DFT results

H_i in amorphous InGaZnO4 with a low mass density of 5.53 g/cm³, 168-atom sample no. 5
functional: DD-PBE0 + transition-state theory with r2SCAN prefactors
remark: a learned potential made the glass; the activation energy is too high, to judge by measurements
log10 of the defect diffusion coefficient in cm²/s at 100 °C, with the Fermi level at the CBM and trapping at charge -1: -22.7
log10 of the defect diffusion coefficient in cm²/s at 200 °C, with the Fermi level at the CBM and trapping at charge -1: -18.2
log10 of the defect diffusion coefficient in cm²/s at 300 °C, with the Fermi level at the CBM and trapping at charge -1: -15.3
log10 of the defect diffusion coefficient in cm²/s at 400 °C, with the Fermi level at the CBM and trapping at charge -1: -13.3